First-principles data

- amorphous Sn75Zr11In9Zn5 oxide: r²SCAN+rVV10 (remark: a learned potential made the glass) 300 K min. thermal conductivity (Cahill-Pohl) 0.99 W/m-K, Cahill–Pohl κ_min in the high-temperature limit 1.1 W/m-K, v_L 5.44 km/s, v_T 2.82 km/s
- amorphous Ge31Si38Se31 (at.%): r²SCAN+rVV10 (remark: a learned potential made the glass; its conductivities tend to be high) 300 K min. thermal conductivity (Cahill-Pohl) 0.58 W/m-K, Cahill–Pohl κ_min in the high-temperature limit 0.61 W/m-K, v_L 4.22 km/s, v_T 2.47 km/s
- amorphous ZnO–SnO2–In2O3–WO3 (50.3 mol% ZnO, 25.1 mol% SnO2, 9.3 mol% In2O3, 15.3 mol% WO3): r²SCAN+rVV10 (remark: a learned potential made the glass) 300 K min. thermal conductivity (Cahill-Pohl) 0.87 W/m-K, Cahill–Pohl κ_min in the high-temperature limit 0.95 W/m-K, v_L 4.65 km/s, v_T 2.35 km/s
- amorphous HfO2–Y2O3 (93.6 mol% HfO2, 6.4 mol% Y2O3): r²SCAN+rVV10 (remark: a learned potential made the glass) 300 K min. thermal conductivity (Cahill-Pohl) 0.91 W/m-K, Cahill–Pohl κ_min in the high-temperature limit 1.0 W/m-K, v_L 4.79 km/s, v_T 2.49 km/s